Computed values

| Crystal | Symmetry | System | Theory | Remark | Result |
|---|---|---|---|---|---|
| Sc₄Pt₃Ge | Pmm2 | - | r2SCAN | - | density of states within about 0.4 eV of the Fermi energy 0.644 states/eV per atom |
| V₆Ni₇ | R3̄m | - | r2SCAN | - | lattice parameter along the a axis 4.643 Å; lattice constant c 24.66 Å |
| Mg₂PbS₃ | - | (112̄0) thin film, thickness t ≈ 8 Å (ordered-cell indices), Zn substitution at the outermost Pb sites | PBEsol | - | nearest-neighbor distance averaged over all atoms 2.402 Å; separation of the outermost nuclei along the surface normal 6.621 Å; substituent–host NN distance in the slab 2.137 Å |
| Ag₂ZnGeS₄ | Pmn2₁ | Cd_Zn defect, 1/4 substitution | r²SCAN+SOC | doubtful: it includes the strain energy of another functional's geometry | substitutional energy 0.3 eV |
| rhombohedral BaBiO₃ (101̄0) | - | 3.6 Å thick film | r2SCAN | - | nearest-neighbor distance averaged over all atoms 2.111 Å; distance between the top and bottom atomic planes of the slab 3.819 Å; shortest interatomic distance 1.988 Å |
| Ga₂Al₃P₂Sb₃ | R3m | - | GAM | - | theoretical largest eigenvalue gap in the neighborhood of the Fermi level 0.526 eV; theoretical energy gap between occupied and unoccupied states 0.526 eV |
| CaZrO3 | - | (010) film, about 10 Å thick (on the ordered crystal's own axes), with Sr for the outermost Ca | r2SCAN | - | ionization potential 2.5 eV |
| Y₆AsP₄Bi | C2/m | - | PBEsol | - | density of states within about 0.4 eV of the Fermi energy 0.165 states/eV per atom; Y₆As₅Bi–Y₆P₅Bi mixing energy (C2/m endmembers as reference) 3.333 meV per atom |
| CaLa₂Zn (010) | Immm | 10.8 Å thick film | HSE03 | - | theoretical bandgap energy 0.0 eV |
| reznitskyite (CaMgVO₄F) | - | Sr_Ca defect, 1/4 substitution | HSE06 | - | theoretical largest eigenvalue gap in the neighborhood of the Fermi level 5.611 eV; theoretical energy gap between occupied and unoccupied states 5.611 eV |
| AgCu | P4/nmm | (100) surface, 8.5 Å film | HSE06 | doubtful: it includes the strain energy of another functional's geometry | specific surface energy 1.1 J m-2 |
| WNiSi (001) | Pnma | 13.9 Å thick film | r2SCAN | - | nearest-neighbor distance averaged over all atoms 2.353 Å; distance between the top and bottom atomic planes of the slab 12.73 Å; shortest interatomic distance 2.237 Å |
| Ba₆Sr₅CaMg₄ | C2/m | - | r2SCAN | - | cell volume per atom 50 Å3/atom |
| ZrTiTaGe₂ | Cmmm | - | r2SCAN | - | bulk modulus K 158 GPa |
| Nb₄O₅ | P4₂/nmc | La_Nb defect, 1/16 substitution | r2SCAN | - | density of states within about 0.4 eV of the Fermi energy 0.287 states/eV per atom |
| MgMoF₆ | C2/m | - | HSE03 | - | net magnetization 0.2 μ_B/atom |
| Sc₅SiS₄ | I4/m | - | r2SCAN | - | stiffness matrix element C33 231.6 GPa; stiffness matrix element C44 48.70 GPa; VRH Poisson's ratio 0.233; polycrystalline P-wave velocity 7.261 km s⁻¹; aggregate shear-wave velocity V_S 4.285 km s⁻¹; Θ_D (elastic) 536.4 K |
| PdCuZnAl (110) | P4mm | 6.4 Å thick film | HISS | doubtful | density of states within about 0.2 eV of the Fermi energy 0.307 states/eV per atom |
| Pb₂Sn₄S₃Se₃ (101̄0) | P3̄m1 | 7.2 Å thick film | LDA | - | ionization potential 5.0 eV |
| Sb₂Se₂Te | R3m | Cu_Sb defect (next to 3 Se and 3 Te), 1/14 substitution | SevenNet-0 (machine-learned potential) | doubtful: it includes the strain energy of another functional's geometry | substitutional energy 0.8 eV |
| 211 MAX phase Ta₂AlC | - | Pb_Al defect, 1/8 substitution | TM | - | density of states within about 0.4 eV of the Fermi energy 0.342 states/eV per atom |
| CuAgB₂Se₄ | I4̄ | - | HSE06 | - | enthalpy of formation -0.2 eV/atom |
| La₂BiO₂ | I4/mmm | C_O defect, 1/10 substitution | r2SCAN | - | lattice parameter along the a axis 4.101 Å; lattice constant c 14.76 Å; ⟨d_NN⟩ (dopant site, 4-fold coordination) 2.345 Å; ΔV_atom/V_atom 4.936 % |
| DyAl₂Si₂ (101̄1) | P3̄m1 | 12.6 Å thick film | PBEsol | not the ground state | specific surface energy 0.9 J m-2 |